First-principles data

| crystal | method | remark | calculated band gap E_g including band-tail states [eV] |
|---|---|---|---|
| Si₂₄.₄Mg₁₃.₈Ti₂.₄O₄₂.₇N₁₆.₆ glass | HSE06 | a learned potential made the glass | 3.62 |
| Ta₁₆.₂Si₁₂.₆Y₇.₂O₃₈.₃N₂₅.₆ glass | HSE06 | a learned potential made the glass | 3.56 |
| Si₂₉.₆Al₃.₁Mg₁.₇O₆₅.₆ glass | HSE06 | a learned potential made the glass | 5.84 |
| Si₃₁.₉Al₁.₇O₆₆.₄ glass | r2SCAN | a learned potential made the glass | 5.33 |
| Ta₁₂.₈Si₁₂.₁La₉.₇O₅₅N₁₀.₅ glass | r2SCAN | a learned potential made the glass | 3.22 |